Simulation summary

Task: estimate the PBE result for a neutral vacancy on the Ta sublattice in CNbTa [P3m1] (27-atom host supercell).
Answer: density of states within about 0.4 eV of the Fermi energy 0.473 states/eV per atom